Calculated properties

PET-OMAD-S (machine-learned potential) gives α-SrSiO$_3$ ((100)-plane biaxial strain: -0.8%) a lowest zone-centre optic mode frequency (negative when imaginary) of 84.41 cm-1. DFT-PBEsol gives the vanadium germanide V$_5$Ge (space group #65) (pressurized to 15 GPa) a lowest zone-centre optic mode frequency (negative when imaginary) of 136.8 cm-1. MACE-MPA-0 (machine-learned potential) gives Au$_2$AgCuIn$_2$ intermetallic (space group #5) a lowest zone-centre optic mode frequency (negative when imaginary) of 23.23 cm-1. HSE06+BSE predicts that AlSiCN (space group P3m1) (-0.8% uniaxial strain along [11-20]) has a real part of the complex refractive index at 589 nm with excitonic effects of 2.499.